First-principles data

Crystal & Case & Method & Result \\
\hline
layered hexagonal (held flat) Al0.75Sc0.25N with Mg on 2.08% of the cation sites and Hf on 2.08% of the cation sites & stress-free, one quasi-random Al34Sc12HfMgN48 cell & r²SCAN+rVV10 & mean Bader charge of Al 2.51 e; mean Bader charge of Sc 1.88 e; mean Bader charge of Mg 1.70 e; mean Bader charge of Hf 2.38 e; mean Bader charge of N -2.33 e \\
Zn/Hf co-substituted AlN in the layered hexagonal phase, kept flat, with cation-site fractions of 8.33% and 8.33%, respectively & wz (0001) in-plane lattice, ε∥ = 0%, 1 SQS, Al40Zn4Hf4N48 & r²SCAN+rVV10 & mean Bader charge of Al 2.52 e; mean Bader charge of Zn 1.12 e; mean Bader charge of Hf 2.33 e; mean Bader charge of N -2.39 e \\
HfO2:(Al,W) in the polar Pca2₁ phase, on 6.25% and 3.12% of cation sites respectively & fully relaxed, single Hf29Al2WO64 SQS & r²SCAN+rVV10 & mean Bader charge of Al 2.60 e; mean Bader charge of Hf 2.73 e; mean Bader charge of W 3.14 e; mean Bader charge of O -1.37 e \\
Be/Zr co-substituted AlN in the layered hexagonal phase, kept flat, with cation-site fractions of 12.5% and 12.5%, respectively & fully relaxed, single Al36Be6Zr6N48 SQS & r²SCAN+rVV10 & mean Bader charge of Al 2.52 e; mean Bader charge of Zr 2.30 e; mean Bader charge of Be 1.74 e; mean Bader charge of N -2.39 e \\